Simulation summary

Q: What does BEEF-vdW give for rhombohedral perovskite CsGeI3?
A: The formation energy is -0.89 eV/atom.